First-principles data

In₅RhYb [P4/mmm], neutral missing Rh atom, pure-element reservoirs, 28-atom supercell
functional: HSE06
remark: doubtful: it includes the strain energy of another functional's geometry
defect formation energy: 2.2 eV

Fe₆Ge₄Mg [R-3m]
functional: MACE-MPA-0 (machine-learned potential)
bulk modulus: 119 GPa

As₂BaFeMn [I-4m2]
functional: PET-OMat-S (machine-learned potential)
remark: doubtful: it relaxed to a cell whose proportions differ from the given one's by over 8%
lowest optical phonon at the zone centre (negative if imaginary): 89.61 cm⁻¹

sodium tetrathiotantalate (100) [I-42m], thickness t = 9.2 Å
functional: HISS
electron affinity: 3.5 eV

ordered Hf₀.₅Ti₀.₅Mn₂ [F-43m], vanadium-for-Ti substitution, substituted fraction x = 1/4
functional: r2SCAN
remark: doubtful
lattice constant a: 6.911 Å
mean distance from the doped site to its 16 nearest neighbours: 2.902 Å
change in volume per atom: 0.207 %

ILaPt [P-3m1], free-standing 2D crystal, 2 ML
functional: vdW-DF-cx
electron affinity: 3.8 eV

Ir₃NiPt₂ [P-1]
functional: LDA
density of states within about 0.4 eV of the Fermi level: 1.349 states/eV per atom

AgMg₃Pd₁₂ [P4/mmm], neutral H at an interstitial site, supercell of 32 atoms
functional: r2SCAN+D3(BJ)-ATM
density of states within about 0.4 eV of the Fermi level: 0.783 states/eV per atom

Al₂Fe₃MnZn₂ [Fmmm]
functional: PBEsol+DMFT
largest lasting moment of a d shell in the paramagnet: 2.930 μB
largest instantaneous moment of a d shell: 3.207 μB

Ag₂CaIn, slab cut parallel to the (10-10) plane, approximately 8 Å thick, indexed in the ordered unit cell, with Cu on the outermost Ag sites
functional: PBEsol
mean distance to the nearest neighbour: 2.650 Å
height between the outermost atoms: 6.448 Å
distance from a replaced site to the nearest atom of the rest of the film: 2.542 Å

Al₆GaNP₆ [Cm], C-for-P substitution (site 5 of 6), substituted fraction x = 1/18
functional: r2SCAN
lattice constant a: 16.24 Å
lattice constant b: 3.705 Å
lattice constant c: 9.146 Å
mean distance from the doped site to its 4 nearest neighbours: 2.006 Å
change in volume per atom: -2.490 %

Fe₃Ni₄Pt [Pmmm], neutral missing Ni atom, supercell of 32 atoms
functional: PBEsol
mean outward shift of the defect site's first shell of neighbours: -0.017 Å
largest shift of a host atom: 0.069 Å

CaS₂Sn [P4/mmm]
functional: PBEsol+D3(BJ)
volume: 23 Å³/atom

Hf3Mn8Al [P3m1]
functional: r2SCAN
density of states within about 0.4 eV of the Fermi level: 0.823 states/eV per atom
spin polarisation near the Fermi level: 11.84 %
largest spin moment on one atom: 2.519 μB

NiRu (11-20) [P3m1], thickness t = 3.9 Å
functional: HSEsol
density of states within about 0.2 eV of the Fermi level: 0.366 states/eV per atom
spin polarisation near the Fermi level: -3.87 %
largest spin moment on one atom: 1.682 μB

BiSb₂Te₄ [R-3m]
functional: r2SCAN+D3(BJ)
remark: doubtful
density of states within about 0.2 eV of the Fermi level: 0.475 states/eV per atom

BrCl₂LiMg (001) [P2₁/m], thickness t = 9.0 Å
functional: AM05
surface energy: 0.3 J/m2

Al₃Ti₂Zr₃ [C2]
functional: EAM (force field)
volume: 20 Å³/atom

Au₂InSb [Cm]
functional: PBEsol
volume: 23 Å³/atom

Cl₃LiZn [Cmc2₁], free-standing 2D crystal, 3 ML
functional: r2SCAN+D3(BJ)
mean electron mass: 0.45 m_e

AlLaO₆W [P312]
functional: PET-OMat-S (machine-learned potential)
volume: 13 Å³/atom

Ga₂InPd₈ [Immm]
functional: PET-OMAD-S (machine-learned potential)
shear modulus (Hill average): 50.45 GPa
Young's modulus (Hill average): 136.8 GPa
Poisson's ratio (Hill average): 0.356
longitudinal speed of sound in a polycrystal: 4.541 km/s
transverse speed of sound in a polycrystal: 2.146 km/s
elastic Debye temperature: 290.0 K

Co₃Pd₂Pt (100) [C2/m], thickness t = 5.5 Å
functional: r2SCAN
mean distance to the nearest neighbour: 2.523 Å
distance between the film's outermost nuclei: 3.749 Å
shortest distance between two atoms: 2.504 Å

TiMo2RuN4 [P-3m1], (11-20) surface, 5.7 Å film
functional: r2SCAN
work function: 4.1 eV

CuGa₂Ti₆ (10-10) [P-62m], thickness t = 12.6 Å
functional: PBEsol
surface energy: 2.2 J/m2

La₃NOS₂ (100) [C2/m], thickness t = 7.8 Å
functional: N12
ionization energy: 3.6 eV

ordered Ga₀.₂Al₀.₈N [Immm]
functional: PBEsol
bulk modulus: 257 GPa

Cu₂PuSi₂ [I4/mmm]
functional: LDA
remark: not the ground state
density of states within about 0.4 eV of the Fermi level: 1.457 states/eV per atom
spin polarisation near the Fermi level: 81.02 %
largest spin moment on one atom: 4.732 μB

As₅Cu₆Sr₂ (101) [I4/mmm], thickness t = 8.2 Å
functional: TASK
remark: doubtful: the cells may differ in a second way, such as a distortion that only some of them made, so their differences needn't come from the stated change
work function: 4.2 eV

Ga2PSb [P3m1], Sn substituting for Sb (site 2 of 2), 1 in 8
functional: TM
remark: doubtful: it includes the strain energy of another functional's geometry
substitution energy: 0.4 eV

Al₂GaInP₂Sb₂ [P1]
functional: PBEsol
remark: doubtful
mean electron mass: 0.18 m_e

Al₃Ba₂Ge₄Mg [P-4m2]
functional: r2SCAN
lattice constant a: 4.768 Å
lattice constant c: 10.28 Å